Computed values

- 12R-Rb2LiFeF6 (R-3m): r2SCAN+U mean Bader basin volume (Rb) 22.9 Å³, mean Bader basin volume (Li) 3.1 Å³, mean Bader basin volume (Fe) 7.1 Å³, mean Bader basin volume (F) 14.4 Å³